Calculated properties

1. a-HfO$_{2}$ slab with 6.7 surface OH per nm², reaction SiMe3(NEt2) → SiMe3* + NEt2* (with one of the surface's OH pulled off it and onto the Si, so that the unit has no bond to the surface; SiMe3(NEt2) = (diethylamino)trimethylsilane), surface cell area 1.19 nm²: r2SCAN+rVV10 (remark: one patch of a glass that a learned potential made) d$_{TS}$(Si–O) of the bond formed in the reaction 1.76 Å, d$_{TS}$(N–Hf) of the bond formed in the reaction 2.29 Å, d$_{TS}$(Si–N) of the bond cleaved in the reaction 2.47 Å, lower bound on the imaginary frequency of the transition state 108 1/cm